Calculated properties

isolated Re adatom on a 1T-HfS2 monolayer, not reacted with the substrate
functional: rev-vdW-DF2
remark: the same calculation in r2SCAN+rVV10 missed its lab check
binding energy against the free atom (positive if bound): 4.28 eV

Si(001)-2×1 with the top layer replaced by Ge, clean elsewhere, band of the rock of SiH2 bonded to two Ge (one mode per cell) at the reacting site before the step SiH2* → SiH* + H* (bridging neighbouring atoms of two dimers in one row (Ge and Ge)), 2.4 nm² per periodic cell
functional: r2SCAN+rVV10
remark: not checked against measurements
infrared intensity (per cell, field normal to the surface): 0.8 km/mol

zinc-blende GaAs in F-43m, Si on Ga's site next to a vacancy of Ga, charge 0, spin 1, about C1 symmetry, nucleus: As with 3 Ga at 2.45 to 2.46 Å, with the most spin
functional: DD-PBE0 on HSE06 geometries
remark: the ground state is unsure
quadrupole coupling eQVzz/h of ⁷⁵As: 70.2 MHz
net spin on the atom (in its Voronoi cell): 0.461 electrons

the reaction TiCpCl3* → Ti(cyclo[CCHCHCHCH])Cl3* + H* on Al-terminated Al3Ti(110) precovered with 8.6 Cl per nm², 1.4 nm² cell
functional: harmonic transition-state theory on RPBE//rev-vdW-DF2
remark: the surface itself rearranges; an adsorbed state may be short-lived; the layer rearranges into a higher form than its reference, and a lower one may exist; may include a further rebuilding of the surface; the layer is metastable; may be too fast, as any rise to the separated fragments isn't counted; the reactant is unbound in this method, so this means little
log10 of the forward rate constant in s⁻¹ (200 °C): -18.8
log10 of the forward rate constant in s⁻¹ (300 °C): -13.4
log10 of the forward rate constant in s⁻¹ (400 °C): -9.6

bulk AlSb (F-43m) in which 1.56% of the aluminum sites are occupied by cadmium (impurity density 2.7×10²⁰ cm⁻³), periodic dopant array, charge state q = 0, cell fixed to the undoped r2SCAN+rVV10 lattice, no SOC
functional: LAK on r2SCAN geometries
remark: not checked against measurements
shift of the valence band edge on doping (aligned at the host's cores): 0.087 eV
spectral weight kept by the valence band edge: 86 %
share of the valence band edge on Cd: 2.6 %
shift of the conduction band edge on doping (aligned at the host's cores): 0.023 eV
spectral weight kept by the conduction band edge: 99 %
share of the conduction band edge on Cd: 0.4 %

gaseous PO(OMe)2, name: dimethoxooxophosphorus
functional: G0W0@ωB97X-D3(BJ)//ωB97X-D3(BJ)
remark: not checked against measurements
binding energy of occupied level 13 (counted from the highest, with levels of like energy grouped): 16.4 eV
binding energy of occupied level 14 (counted from the highest, with levels of like energy grouped): 16.6 eV
binding energy of occupied level 15 (counted from the highest, with levels of like energy grouped): 16.8 eV
binding energy of occupied level 16 (counted from the highest, with levels of like energy grouped): 17.6 eV
binding energy of occupied level 17 (counted from the highest, with levels of like energy grouped): 19.3 eV
binding energy of occupied level 18 (counted from the highest, with levels of like energy grouped): 23.1 eV

clean (0001) surface of β-Si3N4, C atom (bonded to 4 F) of intact adsorbed CF4, coverage 0.67 × 10¹⁴ cm⁻²
functional: PBEsol ΔSCF on r2SCAN+rVV10 geometries
remark: its lab check passed, but had no case like this; the surface is metastable, as it has a lower form; at best metastable, as a reacted form is lower; less sure, as electrons probably drifted into a level that the hole pulls down; functionals disagree widely
core-level C 1s binding energy (from the vacuum level of the adsorbate-free surface, calibrated to one measured line): 300.76 eV

clean Pt(111) surface, C atom (in C4H10AlO; bonded to 3 H and Al) of the adsorbed product of the step AlMe2(OiPr) → AlMe(OiPr)* + Me*, coverage 0.94 × 10¹⁴ cm⁻²
functional: PBEsol ΔSCF on r2SCAN+rVV10 geometries
remark: not checked against measurements; the program warned about the relaxation's electronic state; the product may have lower forms
core-level C 1s binding-energy shift (relative to C bonded to 3 H and Al in gaseous AlMe2(OiPr), after adding the adsorbate-free surface's work function): -0.87 eV

capacitor at V = 0 (film: wurtzite Al0.67Sc0.33N (0001), both electrodes: TaN (111) with Ta termination), 8 cation planes thick, ordered alloy with zigzag chains of the rarer cation, rock-salt TaN strained to fit the film, abrupt single-domain model, polarized from bottom to top, with one N vacancy in the outermost layer at the bottom interface, one per 55 Å², neutral cell
functional: LDA on r2SCAN+rVV10 geometries
remark: not checked against measurements; the electrode is strained by up to 5.4%; an electrode reconstructed
vacancy formation energy (relative to N2 at 0 K, uncorrected): 3.22 eV

molybdenum nitride MoN in Pnma, no. 62, S bound to the Mo vacancy, S in a Mo vacancy surrounded by 5 Mo and 4 N, N host atoms displaced from ideal sites, vacancy creation included, S supplied from S2 gas, removed Mo to pure Mo
functional: r2SCAN+rVV10 on rescaled r2SCAN geometries
remark: not checked against measurements; the defect's cell may have distorted, which slightly raises its energy
solution energy (without zero-point energy): 3.06 eV
solution energy (with zero-point energy from r2SCAN): 3.11 eV

wurtzite ZnO, lithium atom occupying a zinc lattice site paired with a copper atom occupying a zinc lattice site, charge 0, spin 1, about Cs symmetry, nucleus: O with 1 Cu at 1.85 Å, 2 Zn at 1.97 Å and 1 Li at 2.17 Å, 1.85 Å from the atom with the most spin
functional: HSE06 hybrid DFT
net p spin on the atom (in its PAW sphere): 0.271 electrons

gaseous Ta(GeH3)Cl4, name: tetrachloro(germyl)tantalum
functional: binary-encounter-Bethe (BEB) theory on G0W0 levels//ωB97X-D3(BJ)
remark: not checked against measurements
peak total electron-impact ionization cross section: 23.0 Å²
electron energy at the peak of the ionization cross section: 66 eV

a free-standing (010) film of 6 cation layers cut from polar orthorhombic (Pca21) HfO2, polar axis c, 2×1 cell, bare, doped with 2 N for O and 1 O vacancy per 53 Å² cell, dopants in the middle layers
functional: LDA on r2SCAN+rVV10 geometries
remark: not checked against measurements; the doped film is only metastable; includes a rearrangement of a face; its sign can depend on which middle layer the dopants took
change on doping in the vacuum-level step (face with the higher vacuum level before doping minus face with the lower vacuum level before doping): 0.00 eV

non-polar orthorhombic (Pbcn) HfO2 with Si on 3.12% of the cation sites and Sn on 3.12% of the cation sites, stress-free, one quasi-random Hf30SiSnO64 cell
functional: r2SCAN meta-GGA
remark: not checked against measurements
shortest edge of the pseudocubic cell: 4.883 Å
middle edge of the pseudocubic cell: 5.192 Å
longest edge of the pseudocubic cell: 5.708 Å

galena (PbS), chromium interstitial
functional: r2SCAN+rVV10 with HSE06 band edges
remark: a lower state may be missing; spin-orbit coupling matters here, and is left out; less sure for a partly filled d or f shell; a charge may not be stable; this method missed its lab check
transition level above valence band (+3/+2): 0.06 eV
transition level below conduction band (+3/+2): 0.75 eV

V_N near the Si2N2O/Si(001) interface, 0.4 Å deep in the a-Si2N2O layer measured from interface 1, bonded to 3 Si
functional: HISS
remark: one site in one model; shallow levels aren't counted
stable charge across the gap of Si: 1 e